formula  symmetry  functional  result
SrZn(OH)4·H2O  P-1  r2SCAN  electrons per atom (filled shells, Zn 3d) 9.9; band centre from the valence band top (filled shells, Zn 3d) -3.49 eV; electrons per atom (filled shells, O 2p) 5.2; band centre from the valence band top (filled shells, O 2p) -2.46 eV; electrons per atom (filled shells, H 1s) 0.3; band centre from the valence band top (filled shells, H 1s) -5.64 eV
La3Pt7Si4  C2/m, monoclinic  r2SCAN  electrons per atom (filled shells, La 5d) 2.3; band centre from the Fermi level (filled shells, La 5d) -3.42 eV; electrons per atom (filled shells, La 4f) 0.2; band centre from the Fermi level (filled shells, La 4f) -2.64 eV; electrons per atom (filled shells, Pt 5d) 8.9; band centre from the Fermi level (filled shells, Pt 5d) -3.78 eV
C14H16BrNO4  P21, monoclinic  r2SCAN+rVV10  electrons per atom (filled shells, C 2p) 2.7; band centre from the valence band top (filled shells, C 2p) -5.51 eV; electrons per atom (filled shells, H 1s) 0.7; band centre from the valence band top (filled shells, H 1s) -5.94 eV; electrons per atom (filled shells, O 2p) 4.5; band centre from the valence band top (filled shells, O 2p) -4.34 eV
Sr2Sc4As3O2  I4/mmm  r2SCAN  electrons per atom (filled shells, O 2p) 5.0; band centre from the Fermi level (filled shells, O 2p) -6.16 eV
Ca2Ga4PdZn3  P-4m2, tetragonal  r2SCAN  electrons per atom (filled shells, Pd 4d) 9.4; band centre from the Fermi level (filled shells, Pd 4d) -3.34 eV; electrons per atom (filled shells, Zn 3d) 9.9; band centre from the Fermi level (filled shells, Zn 3d) -7.63 eV; electrons per atom (filled shells, Ga 4s) 1.4; band centre from the Fermi level (filled shells, Ga 4s) -6.41 eV
Cu4GaSi3Y2  P-4m2, tetragonal  r2SCAN  electrons per atom (filled shells, Ga 4p) 2.5; band centre from the Fermi level (filled shells, Ga 4p) -3.86 eV; electrons per atom (filled shells, Si 3p) 3.3; band centre from the Fermi level (filled shells, Si 3p) -3.43 eV
Ca8InSn2  C2/m  r2SCAN  electrons per atom (filled shells, Sn 5p) 4.4; band centre from the Fermi level (filled shells, Sn 5p) -2.09 eV
Br2H2HgSe  Cmc21, orthorhombic  r2SCAN+rVV10  electrons per atom (filled shells, Br 4p) 5.6; band centre from the valence band top (filled shells, Br 4p) -1.25 eV
HgI6In2Np  R3, rhombohedral  r2SCAN+U  electrons per atom (filled shells, Np 5f) 3.9; band centre from the valence band top (filled shells, Np 5f) -2.21 eV; electrons per atom (filled shells, I 5p) 5.2; band centre from the valence band top (filled shells, I 5p) -2.15 eV
Mo2ScW  Imm2, orthorhombic  r2SCAN  electrons per atom (filled shells, Sc 3d) 1.9; band centre from the Fermi level (filled shells, Sc 3d) -1.71 eV; electrons per atom (filled shells, W 5d) 4.9; band centre from the Fermi level (filled shells, W 5d) -2.17 eV; electrons per atom (filled shells, Mo 4d) 5.3; band centre from the Fermi level (filled shells, Mo 4d) -2.08 eV
Ag2Cl6KMn  P1, triclinic  r2SCAN+U+rVV10  electrons per atom (filled shells, Cl 3p) 5.6; band centre from the Fermi level (filled shells, Cl 3p) -2.82 eV
MnMoNb4  P4/mmm, tetragonal  r2SCAN  electrons per atom (filled shells, Nb 4d) 4.2; band centre from the Fermi level (filled shells, Nb 4d) -2.08 eV; electrons per atom (filled shells, Mo 4d) 5.3; band centre from the Fermi level (filled shells, Mo 4d) -2.05 eV; electrons per atom (filled shells, Mn 3d) 5.9; band centre from the Fermi level (filled shells, Mn 3d) -1.66 eV
CeCoLi2O4  I-42m, tetragonal  r2SCAN+U  electrons per atom (filled shells, Ce 5d) 1.6; band centre from the valence band top (filled shells, Ce 5d) -3.35 eV; electrons per atom (filled shells, Ce 4f) 0.9; band centre from the valence band top (filled shells, Ce 4f) -1.79 eV; electrons per atom (filled shells, Co 3d) 7.2; band centre from the valence band top (filled shells, Co 3d) -2.69 eV
Ru2Ti3Zn  P4/mmm, tetragonal  r2SCAN  electrons per atom (filled shells, Ti 3d) 2.9; band centre from the Fermi level (filled shells, Ti 3d) -2.31 eV; electrons per atom (filled shells, Ru 4d) 7.4; band centre from the Fermi level (filled shells, Ru 4d) -3.08 eV; electrons per atom (filled shells, Zn 3d) 9.9; band centre from the Fermi level (filled shells, Zn 3d) -7.37 eV
Sr5In2Bi6  Pbam  r2SCAN+rVV10  electrons per atom (filled shells, In 5s) 1.2; band centre from the Fermi level (filled shells, In 5s) -5.61 eV; electrons per atom (filled shells, In 5p) 2.0; electrons per atom (filled shells, Bi 6s) 1.8; band centre from the Fermi level (filled shells, Bi 6s) -10.47 eV; electrons per atom (filled shells, Bi 6p) 4.2
ZrAuGe2  P4/nmm  r2SCAN  electrons per atom (filled shells, Ge 4p) 2.8; band centre from the Fermi level (filled shells, Ge 4p) -3.22 eV
C7H13CoN6  P21/m, monoclinic  r2SCAN+rVV10  electrons per atom (filled shells, H 1s) 0.6; band centre from the valence band top (filled shells, H 1s) -5.24 eV
Co4Ni4Rh  I4/mmm, tetragonal  r2SCAN  electrons per atom (filled shells, Co 3d) 7.7; band centre from the Fermi level (filled shells, Co 3d) -2.86 eV; electrons per atom (filled shells, Ni 3d) 8.8; band centre from the Fermi level (filled shells, Ni 3d) -2.27 eV; electrons per atom (filled shells, Rh 4d) 8.4; band centre from the Fermi level (filled shells, Rh 4d) -3.28 eV
NbTi6Zn5  Cmmm, orthorhombic  r2SCAN  electrons per atom (filled shells, Ti 3d) 3.1; band centre from the Fermi level (filled shells, Ti 3d) -1.28 eV; electrons per atom (filled shells, Nb 4d) 4.8; band centre from the Fermi level (filled shells, Nb 4d) -1.37 eV; electrons per atom (filled shells, Zn 3d) 9.9; band centre from the Fermi level (filled shells, Zn 3d) -7.12 eV
GaGeI3  Cmcm, orthorhombic  r2SCAN+rVV10  electrons per atom (filled shells, Ga 4s) 2.0; band centre from the valence band top (filled shells, Ga 4s) -3.71 eV; electrons per atom (filled shells, Ga 4p) 1.1; electrons per atom (filled shells, Ge 4s) 2.0; band centre from the valence band top (filled shells, Ge 4s) -6.76 eV; electrons per atom (filled shells, Ge 4p) 1.9
MoSb4V4  I4/m, tetragonal  r2SCAN  electrons per atom (filled shells, V 3d) 4.0; band centre from the Fermi level (filled shells, V 3d) -1.62 eV; electrons per atom (filled shells, Mo 4d) 5.4; band centre from the Fermi level (filled shells, Mo 4d) -2.40 eV; electrons per atom (filled shells, Sb 5s) 1.7; band centre from the Fermi level (filled shells, Sb 5s) -9.58 eV
FrI3V  P63/mmc, hexagonal  r2SCAN+U+rVV10  electrons per atom (filled shells, V 3d) 3.7; band centre from the valence band top (filled shells, V 3d) -0.79 eV; electrons per atom (filled shells, I 5p) 5.5; band centre from the valence band top (filled shells, I 5p) -2.10 eV
CMgZr3  Cmcm, orthorhombic  r2SCAN  electrons per atom (filled shells, Zr 4d) 3.1; band centre from the Fermi level (filled shells, Zr 4d) -1.63 eV; electrons per atom (filled shells, C 2p) 3.3; band centre from the Fermi level (filled shells, C 2p) -3.11 eV
P2O3F4 (pyrophosphoryl fluoride)  Pcca, orthorhombic  r2SCAN+rVV10  electrons per atom (filled shells, P 3p) 1.1; band centre from the valence band top (filled shells, P 3p) -5.56 eV; electrons per atom (filled shells, O 2p) 5.0; band centre from the valence band top (filled shells, O 2p) -2.28 eV; electrons per atom (filled shells, F 2p) 5.5; band centre from the valence band top (filled shells, F 2p) -4.92 eV